A sheet of SnO (Pmn21) (2 layers) was studied in rev-vdW-DF2, where its E_vac − E_CBM equals 3.25 eV. Experimentally, SnO (P4/nmm) has an electron affinity of 3.8 eV (printed film about 4 nm thick, UPS).
Within PBEsol, a HfSnO4(100) slab (#65) (d_slab = 13.6 Å) is found to have a surface energy per unit area of 1.06 J/m2.